DFT results

1. Mn3NiC (P-4m2): PBE largest atomic moment 2.16 μB, magnetisation 0.00 T, size of the spin polarisation at Fermi level 0.0 %, lead of parallel spins over the best other order -65 meV per magnetic atom
2. HoCo4B4 (P42/nmc): PBE bulk modulus 234 GPa
3. La2RuVO6 (P21/c): r2SCAN calculated least direct gap 0.29 eV
4. SrPb2(PF6)F5 (P1): LDA energy of formation -2.98 eV per atom
5. K2CoO3 (Cmcm): r²SCAN+rVV10 energy of formation -1.49 eV per atom
6. BeSiO3 (I-42d): HSE06 energy of formation -2.80 eV per atom
7. NaAsTe2 (Cc): r2SCAN energy of formation -0.44 eV per atom
8. Ba2SrHf2O7 (I4/mmm): r²SCANh volume 15.4 Å³ per atom